Computed values

| Formula | System | Theory | Remark | Result |
|---|---|---|---|---|
| gaseous As(NMe2) | - | PBE0-D3(BJ) | a ground state's spin is unsure | electric dipole moment 2.24 D; HOMO energy, E_HOMO -5.12 eV; theoretical HOMO–LUMO gap 2.90 eV; ZPE correction to the electronic energy 215.0 kJ mol⁻¹; standard molar entropy S°_m(298 K) 312 J/(mol K); strongest infrared absorption peak, harmonic wavenumber 3005 cm-1 |
| nitrogen–scandium neutral-atom pair in isolation | lowest electronic state found, positive if the Sc end is positive | scalar-relativistic r2SCAN | - | μ at 0.35 Å separation 1.50 D; μ at 0.4 Å separation 0.22 D; μ at 0.45 Å separation -0.76 D; μ at 0.6 Å separation -2.02 D; μ at 0.7 Å separation -1.09 D; μ at 0.8 Å separation -1.11 D |
| gaseous [TiH4]2 | - | PBE0-D3(BJ) | - | electric dipole moment 4.28 D; HOMO energy, E_HOMO -7.96 eV; theoretical HOMO–LUMO gap 4.56 eV; ZPE correction to the electronic energy 140.0 kJ mol⁻¹; standard molar entropy S°_m(298 K) 316 J/(mol K); strongest infrared absorption peak, harmonic wavenumber 1601 cm-1 |
| carbon–strontium neutral-atom pair in isolation | lowest electronic state found, positive if the Sr end is positive | scalar-relativistic r2SCAN | - | μ at 0.4 Å separation 0.04 D; μ at 0.45 Å separation -0.03 D; μ at 0.5 Å separation -0.03 D; μ at 0.6 Å separation 0.21 D; μ at 0.7 Å separation 0.96 D; μ at 0.8 Å separation 1.96 D |
| gaseous AsHBr2 | name: dibromoarsine | ωB97M-V without VV10//ωB97X-D3(BJ) | - | μ 1.75 D |
| gaseous HfOBr2 | name: dibromooxohafnium | ωB97M-V without VV10//ωB97X-D3(BJ) | - | μ 2.59 D |
| magnesium–strontium neutral-atom pair in isolation | lowest electronic state found, positive if the Sr end is positive | scalar-relativistic r2SCAN | - | μ at 0.5 Å separation 2.71 D; μ at 0.6 Å separation 2.44 D; μ at 0.7 Å separation 3.58 D; μ at 0.8 Å separation 3.65 D; μ at 0.9 Å separation 3.51 D; μ at 1 Å separation 3.34 D |
| gaseous TeH(NEt2) | - | PBE0-D3(BJ) | - | electric dipole moment 1.14 D; HOMO energy, E_HOMO -6.19 eV; theoretical HOMO–LUMO gap 5.37 eV; ZPE correction to the electronic energy 381.5 kJ mol⁻¹; standard molar entropy S°_m(298 K) 392 J/(mol K); strongest infrared absorption peak, harmonic wavenumber 2044 cm-1 |
| zinc–krypton neutral-atom pair in isolation | lowest electronic state found, positive if the Kr end is positive | scalar-relativistic r2SCAN | - | μ at 0.6 Å separation 2.52 D; μ at 0.7 Å separation 1.42 D; μ at 0.8 Å separation 2.08 D; μ at 0.9 Å separation 2.94 D; μ at 1 Å separation 3.59 D; μ at 1.1 Å separation 4.08 D |
| gaseous MoO2Cl(NEtMe) | name: chloro(ethylmethylamido)dioxomolybdenum | ωB97M-V without VV10//ωB97X-D3(BJ) | - | μ 4.95 D |
| gaseous YCp2I | - | PBE0-D3(BJ) | - | electric dipole moment 4.27 D; HOMO energy, E_HOMO -6.40 eV; theoretical HOMO–LUMO gap 4.64 eV; ZPE correction to the electronic energy 442.2 kJ mol⁻¹; standard molar entropy S°_m(298 K) 473 J/(mol K); strongest infrared absorption peak, harmonic wavenumber 804 cm-1 |
| gaseous BMe3 | - | PBE0-D3(BJ) | - | electric dipole moment 0.00 D; HOMO energy, E_HOMO -8.50 eV; theoretical HOMO–LUMO gap 8.29 eV; ZPE correction to the electronic energy 295.4 kJ mol⁻¹; standard molar entropy S°_m(298 K) 322 J/(mol K); strongest infrared absorption peak, harmonic wavenumber 1324 cm-1 |
| gaseous Rh(MeCp)(C4H6) | name: (butadiene)(methylcyclopentadienyl)rhodium | ωB97M-V without VV10//ωB97X-D3(BJ) | - | μ 0.93 D |
| argon–thallium neutral-atom pair in isolation | lowest electronic state found, positive if the Tl end is positive | scalar-relativistic r2SCAN | - | μ at 1.3 Å separation -3.82 D; μ at 1.4 Å separation -4.24 D; μ at 1.5 Å separation -4.45 D; μ at 1.6 Å separation -4.47 D; μ at 1.8 Å separation -4.10 D; μ at 2 Å separation -3.45 D |
| gaseous Al(CH3)2Cl | - | PBE0-D3(BJ) | - | dipole moment μ 2.12 D; HOMO eigenvalue -7.92 eV; theoretical HOMO-LUMO gap 7.22 eV; zero-point correction 189.8 kJ mol⁻¹; S° at 298 K 357 J/(mol K) |
| gaseous Sr(triaz)2 | triaz: 1,3-diisopropyltriazenido | PBE0-D3(BJ) | - | electric dipole moment 0.00 D; HOMO energy, E_HOMO -5.80 eV; theoretical HOMO–LUMO gap 5.07 eV; ZPE correction to the electronic energy 1064.9 kJ mol⁻¹; standard molar entropy S°_m(298 K) 730 J/(mol K); strongest infrared absorption peak, harmonic wavenumber 1419 cm-1 |